{"formula": "gaseous SePhCl", "case": "name: chloro(phenyl)selenium", "xc": "ωB97M-V//ωB97X-D3(BJ)", "Se 4p share of the orbital emptied by vertical ionization [%]": 79, "Cl 3p share of the orbital emptied by vertical ionization [%]": 18, "root-mean-square radius of the orbital emptied by vertical ionization [Å]": 1.6}